Computed values

- Ga3AsSb2 (Pmm2), neutral As interstitial, 24-atom cell, from the pure elements: PBEsol+D3(BJ) (remark: doubtful: it includes the strain energy of another functional's geometry) formation enthalpy 1.81 eV
- Al₄CO₄ (Cmc2₁), aluminum-site lead (site 3 of 3), with 3.12% lead: optB88-vdW net μ_spin per cell 1 μB, highest spin magnetic moment among all atomic sites 0.257 μB
- SrP2 (P21/c), (001) surface, 8.9 Å film: DFT (PBEsol) (remark: doubtful: the cells may differ in a second way, such as a distortion that only some of them made, so their differences needn't come from the stated change) conduction band minimum below the vacuum level 3.22 eV
- ordered Sc₂Te₀.₅Se₀.₅ (P2₁/m): DFT (LDA) average DOS within approximately ±0.4 eV of the Fermi level 1.018 states/eV per atom
- PdNi4S8 (F-43m), (001) surface, 9.4 Å film: hybrid DFT (HSE06) (remark: doubtful: it includes the strain energy of another functional's geometry) surface formation energy 0.41 J m-2
- Au₄Ag₃Al(1 1 0) surface (P4/mmm), 10.5 Å slab: hybrid DFT (HSE06) (remark: doubtful: it includes the strain energy of another functional's geometry) surface formation energy 0.87 J m-2
- Co₄Ni₄CuRu₅ (Pm): DFT (r2SCAN) (remark: doubtful) formation energy from the elements 0.19 eV per atom
- Mg₃Pd₅AuZn₃ (Imm2): DFT (r2SCAN) calculated energy band gap 0.00 eV
- CuPS (Pnma), phosphorus-site tellurium, 1 of 8 replaced: DFT (LDA) (remark: doubtful: it includes the strain energy of another functional's geometry) energy of substitution 1.53 eV
- CsRbH₂Cl₄(1 0 0) surface (I422), 14.3 Å slab: SG4 conduction band minimum below the vacuum level 1.46 eV
- LaZr₂Sn(0 0 1) surface (Cmcm), 8.8 Å slab: HISS average DOS within approximately ±0.2 eV of the Fermi level 1.047 states/eV per atom
- Mn₂GeSe₄(1 0 1) surface (I4̄2m), 10.1 Å slab: MGGAC (remark: not the ground state) highest spin magnetic moment among all atomic sites 4.507 μB
- NaTaOCl4 (C2/m): MVS (remark: doubtful) average electron effective mass 1.51 mₑ
- Hf₃N (R3̄c): DFT (PBEsol) average DOS within approximately ±0.2 eV of the Fermi level 0.693 states/eV per atom, G_VRH 86.07 GPa, Young's modulus (Voigt–Reuss–Hill average) 218.9 GPa, C11 269.4 GPa, C12 105.9 GPa, C13 105.8 GPa
- Mn₂PtAl₃ (P4/mmm): DFT (PBEsol) lattice constant a 2.985 Å, c lattice constant 8.654 Å, volumetric mass density 8.312 g/cm3, average nearest-neighbor distance 2.536 Å, average nearest-neighbor distance around Mn (CN = 14) 2.697 Å
- ordered Sn₀.₂Si₀.₈ (Cm), neutral silicon on the tin site, 30-atom simulation cell: DFT (r2SCAN) mean outward relaxation of the nearest neighbours around the defect -0.177 Å, maximum displacement of a host atom from its unrelaxed position 0.197 Å
- Pd₄BiSe (C2/m), palladium-site silver (next to 1 Bi, 7 Pd and 3 Se), 1 of 16 replaced: DFT (PBEsol) energy of substitution 0.47 eV
- TaNb₄CN₄(1 1 0) surface (I4mm), 6.6 Å slab: hybrid DFT (HSE06) calculated energy band gap 0.00 eV
- B2 ScZn(1 1 0) surface, 11.7 Å slab: DFT (LDA) surface formation energy 1.55 J m-2
- Mg₂Zn₃S₄Se (Cm): MACE-MPA-0 (machine-learned potential) wavenumber of the lowest-lying optical phonon at the Brillouin zone centre (negative if imaginary) 58.53 1/cm
- Ta₂NbNi₃Al₆ (Cm), neutral niobium on the aluminum site (site 1 of 6), 36 atoms per supercell, pure elements as reference: vdW-DF-cx (remark: doubtful: it includes the strain energy of another functional's geometry) formation enthalpy 0.06 eV
- ZnVF₅ (C2/c), fluorine-site oxygen (site 1 of 3), with 5% oxygen: DFT (PBEsol) (remark: doubtful) calculated maximum bandgap in the neighbourhood of the Fermi energy 3.195 eV
- RbTlS (P3m1): DFT (r2SCAN) lattice constant a 4.338 Å, c lattice constant 6.376 Å
- Ti₂FeCoSb₂ (R3m): DFT (PBEsol) total magnetic moment per atom 0.15 μ_B/atom
- CsVSe₂(1 0 0) surface (C2/c), 10.5 Å slab: DFT (r2SCAN) average nearest-neighbor distance 2.704 Å, separation of the film's two opposite outermost atomic planes 9.637 Å, smallest interatomic separation 2.380 Å
- ordered Ge₀.₆₂₅Si₀.₃₇₅ (Amm2), germanium-site antimony (site 3 of 4), 1 of 20 replaced: DFT (PBEsol) calculated ε(lowest unoccupied) − ε(highest occupied) 0.000 eV
- orthorhombic GdVO₃(1 0 0) surface, 8.4 Å slab: rVV10+U+SOC (remark: not the ground state) highest spin magnetic moment among all atomic sites 6.805 μB, magnitude of the largest atomic orbital magnetic moment 0.068 μB
- La2Pt3Ga4Al (P-4m2), Hf substituting for La, 1 in 8: rev-vdW-DF2 (remark: doubtful: it includes the strain energy of another functional's geometry) energy of substitution 1.74 eV
- HfAg₄ (I4/mmm): DFT (r2SCAN) average DOS within approximately ±0.4 eV of the Fermi level 0.521 states/eV per atom
- thortveitite-type In₂Ge₂O₇, germanium-site selenium, 1 of 8 replaced: hybrid DFT (HSE06) (remark: doubtful: this method may have relaxed the cell to another structure than the given one) calculated maximum bandgap in the neighbourhood of the Fermi energy 2.281 eV, calculated ε(lowest unoccupied) − ε(highest occupied) 2.281 eV [experimental value: undoped In2Ge2O7 (C2/m): band gap = 4.43 eV]
- HfZrBi (I4mm), (110) surface, 13.2 Å film: MACE-MPA-0 (machine-learned potential) surface formation energy 1.07 J m-2
- HfP2O6F2 (P-3m1), sheet, 1 layer: r2SCAN+D3(BJ) ionization potential 8.31 eV